Computed values

Calculations on the gas-phase reaction TiH2 → TiH + H with PBE0-D3(BJ) yield a d(Ti-H) to the leaving ligand in the reactant of 1.757 Å, a total Wiberg-Mayer bond index to the leaving ligand of 0.81, a relaxed force constant of the breaking bond of 146 N/m, a Bader fragment charge of the leaving ligand before dissociation of -0.59 e and a De to unrelaxed fragments of 259 kJ mol⁻¹.
With PBE0-D3(BJ), we obtain for the gas-phase reaction TiCpH3 → TiCpH2 + H a d(Ti-H) to the leaving ligand in the reactant of 1.711 Å, a total Wiberg-Mayer bond index to the leaving ligand of 0.83, a relaxed force constant of the breaking bond of 163 N/m, a Bader fragment charge of the leaving ligand before dissociation of -0.49 e and a De to unrelaxed fragments of 252 kJ mol⁻¹.
Calculations on the gas-phase reaction Ti(C5Me5)H3 → Ti(C5Me5)H2 + H with PBE0-D3(BJ) yield a d(Ti-H) to the leaving ligand in the reactant of 1.722 Å, a total Wiberg-Mayer bond index to the leaving ligand of 0.81, a relaxed force constant of the breaking bond of 156 N/m, a Bader fragment charge of the leaving ligand before dissociation of -0.51 e and a De to unrelaxed fragments of 262 kJ mol⁻¹.